Calculated properties

monoclinic HfO₂, vacancy-Al pair (V_O–Al_Hf), O sublattice position coordinated by 3 Hf atoms, mean separation 2.08 Å, total spin magnetization 0 μB (charge state +1), 1 μB (charge state 0) | DD-r2SCAN (remark: the host also self-traps holes; such values missed their lab check) | vertical emission energy if radiative (hole capture at charge 0): 3.47 eV | vertical photoionization energy (hole release from charge +1): 5.87 eV
wurtzite GaN (P63mc), Li on Ga's site next to S on N's site, net spin 1 μB at charge 0 and 0 μB at charge -1 | DD-r2SCAN (remark: such values missed their lab check) | vertical emission energy if radiative (electron capture at charge 0): 1.84 eV | vertical photoionization energy (electron release from charge -1): 3.23 eV | vertical emission energy if radiative (hole capture at charge -1): 0.46 eV | vertical photoionization energy (hole release from charge 0): 1.85 eV
zinc-blende GaAs (F-43m), S on As's site next to a vacancy of As, net spin 1 μB at charge +1 and 0 μB at charge 0 | r²SCAN (remark: one charge is never the lowest (negative U); such energies were too low in their lab check) | vertical emission energy if radiative (electron capture at charge +1): 0.49 eV | vertical photoionization energy (hole release from charge +1): 0.47 eV
GaSb, Sb-site O, total spin moment of 1 μB in the 0 charge state and 0 μB in the -1 charge state, with a metastable structure in the -1 charge state | HISS (remark: one charge is never the lowest (negative U); such values missed their lab check) | vertical emission energy if radiative (electron capture at charge 0): 0.09 eV | vertical photoionization energy (electron release from charge -1): 0.75 eV | vertical emission energy if radiative (hole capture at charge -1): 0.33 eV | vertical photoionization energy (hole release from charge 0): 0.99 eV
Ge, P-P pair (P_Ge–P_Ge), net magnetization 1 μB (q = +1), 0 μB (q = 0) | HSE06 (remark: the pair isn't bound at some charges; such energies were too low in their lab check) | vertical emission energy if radiative (electron capture at charge +1): 0.26 eV | vertical photoionization energy (electron release from charge 0): 0.61 eV | vertical emission energy if radiative (hole capture at charge 0): 0.18 eV | vertical photoionization energy (hole release from charge +1): 0.53 eV
hexagonal La2O3 (P-3m1), Fe on La's site, net spin 5 μB at charge 0 and 4 μB at charge -1 | HISS (remark: such values missed their lab check) | vertical emission energy if radiative (electron capture at charge 0): 1.12 eV | vertical photoionization energy (electron release from charge -1): 4.47 eV
α-Al2O3 (R-3c), interstitial N, net spin 2 μB at charge +1 and 1 μB at charge 0 | HSE06 (remark: the same atoms are lower as another defect; such energies were too low in their lab check) | vertical emission energy if radiative (electron capture at charge +1): 3.92 eV | vertical photoionization energy (electron release from charge 0): 7.23 eV | vertical emission energy if radiative (hole capture at charge 0): 0.89 eV | vertical photoionization energy (hole release from charge +1): 4.20 eV
β-Ga₂O₃, vacancy-S pair (V_Ga–S_O), Ga site: 4-fold O coordination, mean distance 1.84 Å, O site: 3-fold Ga coordination, mean distance 1.87 Å, net moment 0 μB (q = +1) and 1 μB (q = 0) | HISS (remark: one charge is never the lowest (negative U); the same atoms are lower as another defect; a lower electronic state was found; it has rearranged away from the named sites; the host also self-traps holes; such values missed their lab check) | vertical emission energy if radiative (hole capture at charge 0): 1.31 eV
InP, P-on-In antisite defect, net magnetization 0 μB (q = +2), 1 μB (q = +1) | DD-r2SCAN (remark: such values missed their lab check) | vertical emission energy if radiative (electron capture at charge +2): 0.23 eV | vertical photoionization energy (electron release from charge +1): 1.09 eV | vertical emission energy if radiative (hole capture at charge +1): 0.39 eV | vertical photoionization energy (hole release from charge +2): 1.25 eV
4H-SiC, vacancy-Ge pair (V_Si–Ge_Si), hh configuration (hexagonal Si site + hexagonal Si site), total magnetic moment 3 μB for q = -1 and 2 μB for q = -2, metastable configuration for q = -2 | HSE06 (remark: the spin is unsure; the pair isn't bound at some charges; such energies were too low in their lab check) | vertical emission energy if radiative (electron capture at charge -1): 0.31 eV | vertical photoionization energy (electron release from charge -2): 1.00 eV | vertical emission energy if radiative (hole capture at charge -2): 2.14 eV | vertical photoionization energy (hole release from charge -1): 2.83 eV
cubic diamond (C), substitutional Ag dopant, net magnetization 3 μB (q = 0), 2 μB (q = -1) | HSE06 (remark: the spin is unsure; such energies were too low in their lab check) | vertical emission energy if radiative (electron capture at charge 0): 1.83 eV | vertical photoionization energy (electron release from charge -1): 2.10 eV | vertical emission energy if radiative (hole capture at charge -1): 3.19 eV | vertical photoionization energy (hole release from charge 0): 3.46 eV
GaP, Ga monovacancy, net magnetization 1 μB (q = -2), 0 μB (q = -3) | DD-r2SCAN (remark: such values missed their lab check) | vertical emission energy if radiative (electron capture at charge -2): 0.87 eV | vertical photoionization energy (electron release from charge -3): 1.38 eV | vertical emission energy if radiative (hole capture at charge -3): 0.98 eV | vertical photoionization energy (hole release from charge -2): 1.49 eV